Simulation summary

Within HSEsol, the (010) surface of Cu2SnS3 (Cc) (17.4 Å film) is found to have a computed smallest direct gap of 0.737 eV.
Within mBJ, a N_O center (next to 3 Mg and 1 Zn) in Zn3Mg2O5 (Imm2) (dopant: N, 20%) is found to have a net spin moment of the cell of 1 μB and a largest spin moment on one atom of 0.709 μB.
ferroelectric NbLiO3 (R3c) was studied in HSE06, where its computed smallest direct gap equals 4.896 eV. As measured, it has a smallest direct gap of 4.3 eV (single crystal, 298 K, direct transition).
Within PBE, Ba3N (P63/mcm) is found to have a lattice constant a of 7.718 Å and a lattice constant c of 7.030 Å. As measured, it has a = 7.642, c = 7.05 Å (293 K).
Within r2SCAN+rVV10, W2SSeTe2 (P3m1) is found to have a lattice constant a of 3.386 Å and a lattice constant c of 13.57 Å.
An Al_Si center (site 4 of 9) in GeSi9 (R3m) (1 out of 36) was studied in r2SCAN, where its substitution energy equals 0.95 eV.
A sheet of Pb3SnTeSSe2 was studied in PET-OMat-S (machine-learned potential), where its highest zone-centre vibration of the computed cell equals 231.9 cm⁻¹ and its energy of mixing from SnPb3S2Se2 and SnPb3Te2Se2 as such sheets equals -5.424 meV/atom.
The (11-20) surface of SrZn2N2 (P-3m1) (3.6 Å film) was studied in HSE06@PBE, where its electron affinity equals 2.51 eV.
Within r2SCAN+rVV10, a sheet of GeBiSbTe4 (R3m) (2-layer slab) (remark: doubtful) is found to have an ionization energy of 4.73 eV.
Ni5Pd2CoSi8 (Pm) was studied in GFN1-xTB (tight binding) (remark: doubtful: it relaxed to a cell whose proportions differ from the given one's by over 8%), where its volume equals 14.1 Å³ per atom.
NbGaO4(010) (Cmmm) (slab thickness = 6.7 Å) was studied in PBEsol, where its ionization energy equals 7.27 eV.
A Fe_W center (site 1 of 4) in W4SSe7 (P3m1) (1 out of 12) was studied in PBE+D3(BJ), where its substitution energy equals 2.09 eV.